compound  symmetry  case  theory  remark  result
the gas-phase protolysis ReCl5 + HI → ReCl4I + HCl  -  -  PBE0-D3(BJ)//ωB97X-D3(BJ) (ωB97X-V for some structures)  the same calculation in ωB97M-V missed its lab check on activation energies; strong spin-orbit coupling is left out  activation enthalpy at 298 K (from separated reactants, triplet path) 4.6 kJ/mol
W/Mo(110) (single adatom, 1.5% biaxial tensile strain)  -  -  GGA-PBEsol  the same calculation in r2SCAN+rVV10 missed its lab check on metal adatoms  adsorption energy from the free atom (negative if bound) -7.378 eV
rutile SnO2  P42/mnm  In on Sn's site next to In on Sn's site, charge -1, spin 1/2, about Cs symmetry, nucleus: O with 1 Sn at 2.12 Å and 2 In at 2.21 to 2.25 Å, with the most spin  HSE  -  isotropic ¹⁷O hyperfine coupling a -50.0 MHz; axial ¹⁷O hyperfine coupling b (A∥ = a + 2b) -133 MHz; quadrupole coupling eQVzz/h of ¹⁷O -14.1 MHz; field-gradient asymmetry η 0.20; net spin on the atom (in its Voronoi cell) 0.912 electrons; net s spin on the atom (in its PAW sphere) 0.013 electrons
MgO  Fm-3m  Li on Mg's site next to Na on Mg's site, charge -1, spin 1/2, about Cs symmetry, nucleus: Mg with 6 O at 2.03 to 2.14 Å, 2.03 Å from the atom with the most spin  HSE  HSE06, which gave the structure, may spread the hole too far; the isotropic part lacks core polarization  isotropic ²⁵Mg hyperfine coupling a 4.07 MHz; axial ²⁵Mg hyperfine coupling b (A∥ = a + 2b) -0.47 MHz
A-La2O3  -  La-site Cu, spin state with total moment 1 μB for defect charge +1 and 0 μB for defect charge 0  HISS  it has rearranged away from the named sites; the same atoms are lower as another defect; the host itself traps this carrier about as well; this method missed its lab check  transition level above valence band (+1/0) 1.23 eV; transition level below conduction band (+1/0) 4.66 eV
the reaction Al(CH3CH(CH2)CH3)F* → AlF* + CH3CH(CH2)CH3* on Al-terminated NiAl(100)  -  -  rev-vdW-DF2  this method missed its lab check; the saddle has no imaginary mode on a rigid slab; the barrier may be too low, as DFT didn't follow the whole path  activation barrier from the adsorbed reactant 0.38 eV
bare Ge(100) p(2×2) surface with tilted dimers  -  C atom (bonded to N and 2 C; one of 2 alike) of intact adsorbed benzotriazole, coverage 0.78 × 10¹⁴ cm⁻²  HSE06 ΔSCF on r2SCAN+rVV10 geometries  not checked against measurements; less sure, as electrons probably drifted into a level that the hole pulls down  core-level C 1s binding-energy shift (relative to C bonded to N and 2 C in gaseous benzotriazole, a mean over 2 such atoms) -0.15 eV
borosilicate glass (BSG) with 4 B atoms per 15 Si atoms (Si30B8O72 cell)  -  one CO2 molecule, at one cell's bottleneck, in a ring of 9 Si, 1 B and 10 O atoms, centred 1.81 Å from the nearest atom of the undisturbed glass, closest contact C to O 2.49 Å  r2SCAN on r2SCAN+rVV10 geometries  not checked against measurements; the glass is a bond-switching model  barrier to permeation (highest point of the easiest path through the glass, relative to the free gas) 0.91 eV; barrier to diffusion (highest point of the easiest path through the glass, relative to the lowest site) 1.13 eV
amorphous gallium-zinc oxide (5:1 Ga:Zn)  -  O atom (bonded to 2 Ga and 1 Zn; 3.04 Å from the defect) (the lower in coupling of 2 such) at an O vacancy with one H 2.9 Å away (charge -1; as H on metal; the missing O was bonded to 3 Ga; the metals nearest to the vacant site are Ga at 1.5 Å, Ga at 1.6 Å, Ga at 2.1 Å, Ga at 3.1 Å and Ga at 3.5 Å)  LAK on r2SCAN geometries  such values missed their lab check; a learned potential made the glass; metals trap two of the electrons  quadrupole coupling C_Q of ¹⁷O 5.21 MHz
α-Al2O3 (0001) (hydroxylated, bridging OH: 15.3 nm⁻²)  -  N atom (bonded to 2 C and Al; accepting an H bond from O; one of 3 alike) of intact adsorbed Al(NMe2)3, coverage 0.73 × 10¹⁴ cm⁻²  r2SCAN ΔSCF on r2SCAN+rVV10 geometries  not checked against measurements  core-level N 1s binding-energy shift (relative to N bonded to 2 C and Al in gaseous Al(NMe2)3) -1.72 eV; initial-state part of the N 1s shift (relative to N bonded to 2 C and Al in gaseous Al(NMe2)3) -0.94 eV; final-state (screening) part of the N 1s shift (relative to N bonded to 2 C and Al in gaseous Al(NMe2)3) -0.78 eV
solid C2F6Te2 (SMILES FC(F)(F)[Te][Te]C(F)(F)F)  -  molecular solid, space group: P21/c, formula units per primitive cell: 4  rev-vdW-DF2  -  mean Te-Te bond length 2.705 Å; mean Te-C bond length 2.228 Å; shortest intermolecular Te-Te contact 3.75 Å; shortest intermolecular F-F contact 2.80 Å; shortest intermolecular Te-F contact 3.52 Å
single HfOCl2 sheet adopting the NbOI2 crystal structure  -  relaxed from a polar initial structure  HSE06 on r2SCAN+rVV10 geometries  not checked against measurements; it has no polar well; another form is lower than the polar one  valence band maximum relative to the vacuum above (at Γ) -8.129 eV; conduction band minimum relative to the vacuum above (at Γ) -4.055 eV
cubic Y2O3  Ia-3  Al on Y's site next to a vacancy of O, charge -1, spin 1/2, on the Y site with 6 O at a mean 2.28 Å, about C1 symmetry, nucleus: Y with 5 O at 2.24 to 2.36 Å, with the most spin  DD-PBE0 on HSE06 geometries  hardly checked against measurements for such a metal; the orbital term is left out, and may be large; the isotropic part lacks core polarization  isotropic ⁸⁹Y hyperfine coupling a -17.8 MHz; axial ⁸⁹Y hyperfine coupling b (A∥ = a + 2b) -4.11 MHz
monoclinic ZrO2  P21/c  Ti on Zr's site next to a vacancy of O, charge +1, spin 1/2, on the O site with 3 Zr at a mean 2.09 Å, about C1 symmetry, nucleus: O with 2 Zr at 2.00 to 2.12 Å and 1 Ti at 2.11 Å, 2.11 Å from the atom with the most spin  r2SCAN on HSE06 geometries  the sign means little, as η is near 1  quadrupole coupling eQVzz/h of ¹⁷O 1.63 MHz
otherwise clean GaN(10-10)  -  reaction C2H5* + H* → C2H6(g) (recombinative desorption) at two top atoms that face each other across a trough (Ga-C2H5 and N-H), 1.32 nm² cell  r2SCAN+rVV10  -  zero-point correction to the activation barrier (from the start of the path) -0.14 eV; zero-point correction to the reaction energy (to the separated products) -0.04 eV
amorphous gallium-zinc oxide (1:2 Ga:Zn)  -  O atom (bonded to 1 Ga and 2 Zn at 1.83 to 1.90 Å), no defects, quench #6  r²SCAN  such values missed their lab check; a learned potential made the glass  quadrupole coupling C_Q of ¹⁷O 4.45 MHz; field-gradient asymmetry η 0.46
low-cristobalite SiO2(101) carrying 4.9 single (Q³) SiOH groups per 100 Å²  -  reaction O-Sn(iPr)(NMe2)2* + H2O → O-Sn(iPr)(NMe2)(OH)* + HNMe2 (co-reactant's ligand exchange; following O-H* + Sn(iPr)(NMe2)3 → O-Sn(iPr)(NMe2)2* + HNMe2; the grafted Sn is bonded to one O of the surface), lateral cell size 1.63 nm²  r2SCAN+rVV10  -  length of the new Sn-O bond in the product 2.03 Å; length of the new H-O bond in the product 0.98 Å
the gas-phase ligand exchange Ru(C2H5)Cp(CO)2 + Al(CH3)3 → Ru(C2H5)(CH3)(CO)2 + Al(CH3)2Cp  -  -  r2SCAN-D4//ωB97X-D3(BJ) (ωB97X-V for some structures)  not checked against measurements; DFT didn't confirm the whole path  transition-state enthalpy at 298 K (relative to the separated reactants, singlet path, step 1 of 2) 95.5 kJ/mol
diamond cubic Si  -  substitutional Ga atom paired with a single vacancy, minimum-energy configuration at every charge state  r²SCAN  -  lowest principal value of the elastic dipole (positive if it expands the crystal) (charge +1, Fermi level at the valence band top) -2.7 eV; middle principal value of the elastic dipole (positive if it expands the crystal) (charge +1, Fermi level at the valence band top) -2.7 eV; highest principal value of the elastic dipole (positive if it expands the crystal) (charge +1, Fermi level at the valence band top) -1.5 eV
the reaction MoF5* → MoF4* + F* on Si-terminated tetragonal MoSi2(112) precovered with 5.6 I per nm²  -  1.24 nm² cell  r2SCAN+rVV10//rev-vdW-DF2  the same calculation in rev-vdW-DF2 missed its lab check on clean surfaces' barriers; the surface itself rearranges; the layer rearranges into a higher form than its reference, and a lower one may exist; the search may have missed a lower arrangement of the layer; further bonds break past the saddle  activation barrier from the adsorbed reactant 0.51 eV; energy of the transition state relative to the gas-phase reactant -0.90 eV
ordered Ga0.25Al0.75P  P-43m, #215  Al-site Sb, alloy with an ordered atomic arrangement  DD-RSH-CAM  -  distance from the Sb atom to its nearest neighbour, P (charge +2) 2.48 Å; displacement of the Sb atom from the lattice site (charge +2) 0.00 Å; distance from the Sb atom to its nearest neighbour, P (charge 0) 2.60 Å; displacement of the Sb atom from the lattice site (charge 0) 0.14 Å; distance from the Sb atom to its nearest neighbour, P (charge -1) 2.57 Å; displacement of the Sb atom from the lattice site (charge -1) 0.81 Å
the reaction Zn(C2H5)2* → Zn(C2H5)* + C2H5* on Rh(111) precovered with 15.9 Zn per nm²  -  1.01 nm² cell  harmonic transition-state theory on rev-vdW-DF2  this method missed its lab check on clean surfaces' barriers; may be too fast, as any rise to the separated fragments isn't counted  log10 of the forward rate constant in s⁻¹ (200 °C) 9.9; log10 of the forward rate constant in s⁻¹ (300 °C) 10.3; log10 of the forward rate constant in s⁻¹ (400 °C) 10.5; log10 of the reaction probability per collision from the gas (300 °C) -2.1
aqueous reaction Hf(OH)3-NH2 + F⁻ (Hf–N cleavage, cluster model of an oxidized Hf nitride surface)  -  3 extra explicit H2O, [etchant] = 1 M, incoming ligand coordinates to the metal first  ωB97M-V/C-PCM//B3LYP-D4  this method missed its lab check; includes the metal's uptake of water; the metal may hold too few waters  Gibbs energy of the reactant complex relative to the separated reactants (25 °C) -121.1 kJ/mol; Gibbs energy of the first transition state relative to the separated reactants (Hf-F forms, 25 °C) -88.4 kJ/mol; Gibbs energy of the intermediate relative to the separated reactants (with the bond whole and a new group other than water on the metal, 25 °C) -162.5 kJ/mol; Gibbs energy of the second transition state relative to the separated reactants (Hf-N breaks, 25 °C) -109.3 kJ/mol; Gibbs energy of the product complex relative to the separated reactants (25 °C) -139.2 kJ/mol
LaF3(0001) surface  -  ligand transfer F* + TiBr4 → Br* + TiFBr3, which hands Br to a top La atom (originally bonded to 9 F), A = 1.33 nm² per surface cell  transition-state theory on r2SCAN+rVV10  this method missed its lab check on barriers; a higher saddle may lie on the way; other bonds change too; the products lie above the transition state; the saddle may be that of another motion  log10 of the rate constant of crossing the barrier in s⁻¹ (from the adsorbed state, 150 °C) 8.0; log10 of the rate constant of crossing the barrier in s⁻¹ (from the adsorbed state, 250 °C) 8.8; log10 of the rate constant of crossing the barrier in s⁻¹ (from the adsorbed state, 350 °C) 9.4